Within PBEsol, quasi-harmonic to first order, TiPt (Pnma, #62) (remark: relaxed again to an a axis 11% shorter than its try's) is found to have a mean linear thermal expansivity at 300 K calculated with the PBEsol functional of 7.2 10⁻⁶/K, a linear thermal expansivity α averaged from 300 K to 1000 K using the PBEsol functional of 7.3 10⁻⁶/K, a thermodynamic Gruneisen parameter γ_th from PBEsol at T = 300 K of 1.50 and a thermal pressure coefficient αK_T at 300 K (PBEsol) of 3.91 MPa/K.
Within PBEsol, quasi-harmonic to first order, ScHfIr8 (Amm2, #38) is found to have a mean linear thermal expansivity at 300 K calculated with the PBEsol functional of 6.8 10⁻⁶/K, a linear thermal expansivity α averaged from 300 K to 1000 K using the PBEsol functional of 7.2 10⁻⁶/K and a thermodynamic Gruneisen parameter γ_th from PBEsol at T = 300 K of 2.24.
Within PBEsol, quasi-harmonic to first order, K2PdC2 (P-3m1, #164) is found to have a mean linear thermal expansivity at 300 K calculated with the PBEsol functional of 20.8 10⁻⁶/K, a thermodynamic Gruneisen parameter γ_th from PBEsol at T = 300 K of 1.11, a thermal pressure coefficient αK_T at 300 K (PBEsol) of 1.63 MPa/K, an α_a at 300 K (PBEsol) of 34.4 10⁻⁶/K, a PBEsol linear thermal expansion coefficient along the b axis at 300 K of 34.4 10⁻⁶/K and a c-axis coefficient of thermal expansion α_c at 300 K calculated with PBEsol of -6.4 10⁻⁶/K.
KOH·2H2O (P4mm, #99) was studied in PBEsol, quasi-harmonic to first order, where its mean linear thermal expansivity at 300 K calculated with the PBEsol functional equals 46.3 10⁻⁶/K, its thermodynamic Gruneisen parameter γ_th from PBEsol at T = 300 K equals 0.90 and its thermal pressure coefficient αK_T at 300 K (PBEsol) equals 2.07 MPa/K.
Cs2Ba3GeCl4 (Immm) was studied in PBEsol, quasi-harmonic to first order, where its mean linear thermal expansivity at 300 K calculated with the PBEsol functional equals 33.5 10⁻⁶/K, its thermodynamic Gruneisen parameter γ_th from PBEsol at T = 300 K equals 1.75 and its thermal pressure coefficient αK_T at 300 K (PBEsol) equals 1.93 MPa/K.
Y2Ir5B4 (Fmmm, #69) was studied in PBEsol, quasi-harmonic to first order, where its mean linear thermal expansivity at 300 K calculated with the PBEsol functional equals 6.1 10⁻⁶/K, its linear thermal expansivity α averaged from 300 K to 1000 K using the PBEsol functional equals 6.9 10⁻⁶/K, its thermodynamic Gruneisen parameter γ_th from PBEsol at T = 300 K equals 1.65 and its thermal pressure coefficient αK_T at 300 K (PBEsol) equals 4.20 MPa/K.
Within PBEsol, quasi-harmonic to first order, delafossite AgAlO2 (R-3m) is found to have a mean linear thermal expansivity at 300 K calculated with the PBEsol functional of 8.0 10⁻⁶/K, a linear thermal expansivity α averaged from 300 K to 1000 K using the PBEsol functional of 9.7 10⁻⁶/K, a thermodynamic Gruneisen parameter γ_th from PBEsol at T = 300 K of 1.39 and a thermal pressure coefficient αK_T at 300 K (PBEsol) of 3.87 MPa/K.
BaNi2Ge2 (C2/m, #12) was studied in PBEsol, quasi-harmonic to first order, where its mean linear thermal expansivity at 300 K calculated with the PBEsol functional equals 13.5 10⁻⁶/K, its linear thermal expansivity α averaged from 300 K to 1000 K using the PBEsol functional equals 13.9 10⁻⁶/K and its thermodynamic Gruneisen parameter γ_th from PBEsol at T = 300 K equals 1.15.
Within PBEsol, quasi-harmonic to first order, V4O7(OH) (Pm, #6) is found to have a mean linear thermal expansivity at 300 K calculated with the PBEsol functional of 8.3 10⁻⁶/K, a linear thermal expansivity α averaged from 300 K to 1000 K using the PBEsol functional of 10.3 10⁻⁶/K and a thermodynamic Gruneisen parameter γ_th from PBEsol at T = 300 K of 1.42.
Within PBEsol, quasi-harmonic to first order, EuTiNb2N4 (P-3m1, #164) is found to have a mean linear thermal expansivity at 300 K calculated with the PBEsol functional of 6.4 10⁻⁶/K, a linear thermal expansivity α averaged from 300 K to 1000 K using the PBEsol functional of 7.7 10⁻⁶/K and a thermodynamic Gruneisen parameter γ_th from PBEsol at T = 300 K of 1.72.
PtZnGa (F-43m, #216) was studied in PBEsol, quasi-harmonic to first order, where its mean linear thermal expansivity at 300 K calculated with the PBEsol functional equals 9.2 10⁻⁶/K, its linear thermal expansivity α averaged from 300 K to 1000 K using the PBEsol functional equals 9.6 10⁻⁶/K, its thermodynamic Gruneisen parameter γ_th from PBEsol at T = 300 K equals 1.48 and its thermal pressure coefficient αK_T at 300 K (PBEsol) equals 3.48 MPa/K.
Ti4VSi3 (I4/mcm, #140) was studied in PBEsol, quasi-harmonic to first order, where its mean linear thermal expansivity at 300 K calculated with the PBEsol functional equals 7.6 10⁻⁶/K, its linear thermal expansivity α averaged from 300 K to 1000 K using the PBEsol functional equals 8.6 10⁻⁶/K, its thermodynamic Gruneisen parameter γ_th from PBEsol at T = 300 K equals 1.43, its α_a at 300 K (PBEsol) equals 6.4 10⁻⁶/K, its PBEsol linear thermal expansion coefficient along the b axis at 300 K equals 6.4 10⁻⁶/K and its c-axis coefficient of thermal expansion α_c at 300 K calculated with PBEsol equals 10.1 10⁻⁶/K.
CuBe (Pm-3m) was studied in PBEsol, quasi-harmonic to first order, where its mean linear thermal expansivity at 300 K calculated with the PBEsol functional equals 13.7 10⁻⁶/K, its linear thermal expansivity α averaged from 300 K to 1000 K using the PBEsol functional equals 15.6 10⁻⁶/K, its thermodynamic Gruneisen parameter γ_th from PBEsol at T = 300 K equals 1.72 and its thermal pressure coefficient αK_T at 300 K (PBEsol) equals 6.22 MPa/K.
Mg4Ni6SiP (R-3m) was studied in PBEsol, quasi-harmonic to first order, where its mean linear thermal expansivity at 300 K calculated with the PBEsol functional equals 12.2 10⁻⁶/K, its linear thermal expansivity α averaged from 300 K to 1000 K using the PBEsol functional equals 13.3 10⁻⁶/K and its thermodynamic Gruneisen parameter γ_th from PBEsol at T = 300 K equals 1.71.
Within PBEsol, quasi-harmonic to first order, CaPt3O6 (Cmmm, #65) is found to have a mean linear thermal expansivity at 300 K calculated with the PBEsol functional of 5.6 10⁻⁶/K, a linear thermal expansivity α averaged from 300 K to 1000 K using the PBEsol functional of 7.2 10⁻⁶/K and a thermodynamic Gruneisen parameter γ_th from PBEsol at T = 300 K of 1.27.
Within PBEsol, quasi-harmonic to first order, LuScO3 (Pnma, #62) is found to have a mean linear thermal expansivity at 300 K calculated with the PBEsol functional of 6.5 10⁻⁶/K, a linear thermal expansivity α averaged from 300 K to 1000 K using the PBEsol functional of 7.8 10⁻⁶/K, a thermodynamic Gruneisen parameter γ_th from PBEsol at T = 300 K of 1.18 and a thermal pressure coefficient αK_T at 300 K (PBEsol) of 3.30 MPa/K.